Simulation summary

Crystal & Space group & Case & Functional & E_vac − E_CBM [eV] \\
\hline
AuRbS & Cmcm, orthorhombic & (100) surface plane, 16.5 Å slab & GGA-PBEsol & 2.40 \\
Al4PAs2Sb & Cm, monoclinic & (010) surface plane, 10.2 Å slab & GGA-PBEsol & 4.64 \\